{"formula": "NbSi2", "sg": "P3212", "xc": "PBE", "average DOS within approximately ±0.4 eV of the Fermi level [states/eV per atom]": 0.320}
{"formula": "Fe", "sg": "I4/mmm", "case": "Ni substituting for Fe, under +3% of biaxial strain in the (001) plane, 12.5% Ni", "xc": "r2SCAN", "average DOS within approximately ±0.4 eV of the Fermi level [states/eV per atom]": 0.625, "spin polarization near EF [%]": -57.25, "net spin magnetization integrated over the cell [μ_B]": 19.8, "maximum site-projected spin moment [μ_B]": 2.842}
{"formula": "tetragonal RuNiAl2", "sg": "No. 123", "xc": "optB88-vdW", "average DOS within approximately ±0.4 eV of the Fermi level [states/eV per atom]": 0.358}
{"formula": "trigonal ordered W0.5Mo0.5Al5", "sg": "No. 149", "xc": "MS2", "remark": "doubtful: the average over energy may be far from the value at the Fermi level itself, and can even change the other way", "average DOS within approximately ±0.4 eV of the Fermi level [states/eV per atom]": 0.184}
{"formula": "trigonal Cd6S5Se", "sg": "No. 164", "case": "P_S defect (site 2 of 3), 1 in every 15 substituted", "xc": "r2SCAN+rVV10", "remark": "doubtful", "average DOS within approximately ±0.4 eV of the Fermi level [states/eV per atom]": 0.147}
{"formula": "trigonal SnGe6Pb", "sg": "No. 156", "xc": "LDA", "average DOS within approximately ±0.4 eV of the Fermi level [states/eV per atom]": 0.128}
{"formula": "hexagonal MoVS4", "sg": "No. 187", "xc": "PBE+D3(BJ)", "average DOS within approximately ±0.4 eV of the Fermi level [states/eV per atom]": 0.296, "spin polarization near EF [%]": -18.99, "maximum site-projected spin moment [μ_B]": 0.603}
{"formula": "NbWSSe3", "sg": "P3m1", "case": "Mo substituting for W, 1 in 4", "xc": "GFN1-xTB (tight binding)", "remark": "doubtful: it relaxed to a cell whose proportions differ from the given one's by over 8%", "average DOS within approximately ±0.4 eV of the Fermi level [states/eV per atom]": 0.548}
{"formula": "cubic palladium disulfide", "xc": "r2SCAN", "remark": "doubtful: the average over energy may be far from the value at the Fermi level itself, and can even change the other way", "average DOS within approximately ±0.4 eV of the Fermi level [states/eV per atom]": 0.542}
{"formula": "orthorhombic Zr3C2N", "sg": "No. 71", "xc": "WC", "average DOS within approximately ±0.4 eV of the Fermi level [states/eV per atom]": 0.214}
{"formula": "tetragonal LaIrSi3", "sg": "No. 107", "xc": "r2SCAN", "average DOS within approximately ±0.4 eV of the Fermi level [states/eV per atom]": 0.291}
{"formula": "cubic Li2AgSn", "sg": "No. 225", "case": "neutral V_Ag defect, 32-site supercell", "xc": "LAK", "average DOS within approximately ±0.4 eV of the Fermi level [states/eV per atom]": 0.296}
{"formula": "monoclinic ordered Hf0.5Ti0.5IrSi2", "sg": "No. 6", "case": "neutral V_Hf defect, 32-site supercell", "xc": "r2SCAN+D3(BJ)-ATM", "average DOS within approximately ±0.4 eV of the Fermi level [states/eV per atom]": 0.467}
{"formula": "tetragonal ordered Sn0.5Ge0.5", "sg": "No. 119", "case": "at a (001) biaxial strain of +1.5%", "xc": "PBEsol", "average DOS within approximately ±0.4 eV of the Fermi level [states/eV per atom]": 0.080}
{"formula": "monoclinic silicon carbide", "sg": "No. 8", "case": "Al_Si defect (site 5 of 5), 1 in every 15 substituted", "xc": "GFN1-xTB (tight binding)", "remark": "doubtful: this method may have relaxed the cell to another structure than the given one", "average DOS within approximately ±0.4 eV of the Fermi level [states/eV per atom]": 0.153}
{"formula": "tetragonal CuIn2O4", "sg": "No. 141", "xc": "vdW-DF-cx", "average DOS within approximately ±0.4 eV of the Fermi level [states/eV per atom]": 0.578, "spin polarization near EF [%]": -54.30, "maximum site-projected spin moment [μ_B]": 0.549}
{"formula": "AlB2-type tantalum diboride", "case": "at a (0001) biaxial strain of +0.75%", "xc": "PBE", "average DOS within approximately ±0.4 eV of the Fermi level [states/eV per atom]": 0.323}
{"formula": "pyrite-type platinum dibismuthide", "case": "neutral Bi_i defect, 24-site supercell", "xc": "r2SCAN", "average DOS within approximately ±0.4 eV of the Fermi level [states/eV per atom]": 0.393}
{"formula": "monoclinic CdPd7Si4", "sg": "No. 8", "case": "long dopant–dopant distance", "xc": "PBEsol", "remark": "doubtful: the cells may differ in a second way, such as a distortion that only some of them made, so their differences needn't come from the stated change", "average DOS within approximately ±0.4 eV of the Fermi level [states/eV per atom]": 0.313, "pairwise interaction energy ΔE_int (positive = repulsive) [eV]": -0.922}
{"formula": "face-centered cubic palladium", "xc": "r2SCAN", "remark": "doubtful", "average DOS within approximately ±0.4 eV of the Fermi level [states/eV per atom]": 1.602}
{"formula": "face-centered cubic platinum", "xc": "PW91", "remark": "doubtful", "average DOS within approximately ±0.4 eV of the Fermi level [states/eV per atom]": 1.575}
{"formula": "tetragonal ordered MnGa0.5Al0.5Sn", "sg": "No. 99", "case": "neutral V_Ga defect, 24-site supercell", "xc": "PBEsol", "average DOS within approximately ±0.4 eV of the Fermi level [states/eV per atom]": 0.573, "spin polarization near EF [%]": -21.80, "net spin magnetization integrated over the cell [μ_B]": 15.86, "maximum site-projected spin moment [μ_B]": 2.169}
{"formula": "L10 NiFe", "case": "neutral Ni_Fe defect, 32-site supercell", "xc": "PBEsol", "average DOS within approximately ±0.4 eV of the Fermi level [states/eV per atom]": 0.816, "spin polarization near EF [%]": -32.65, "net spin magnetization integrated over the cell [μ_B]": 49.35, "maximum site-projected spin moment [μ_B]": 2.637}
{"formula": "half-Heusler MgCuSn", "xc": "LAK", "average DOS within approximately ±0.4 eV of the Fermi level [states/eV per atom]": 0.317}